Computed values

formula  space group  theory  volume per atom [Å³/atom]
Zr$_{2}$Ni$_{2}$Sb  #127  GGA-PBEsol  16.8
RuNi5  Pmmn  PET-OMat-S (machine-learned potential)  11.3
CoIrGe$_{2}$  #4  r²SCAN  13.8
Ag$_{4}$Cd$_{2}$SiGeS$_{8}$  #6  r²SCAN  22.6